Computed values

1. gas-phase ligand exchange In(CH3)3 + Si(CH3)3(N(CH3)2) → In(N(CH3)2)(CH3)2 + Si(CH3)4: ωB97X-D3(BJ) In–C interatomic distance for the bond that reacts in the first reactant 2.15 angstrom, Mayer bond order of the reacting In-C bond in the first reactant 1.03, net charge on the In atom in reactant 1 by Hirshfeld partitioning 0.60 e, d(Si–N) of the reacting bond in the second reactant 1.74 angstrom, BO_Mayer(Si–N) of the reacting bond in reactant 2 1.07, Si Hirshfeld charge (reactant 2) 0.41 e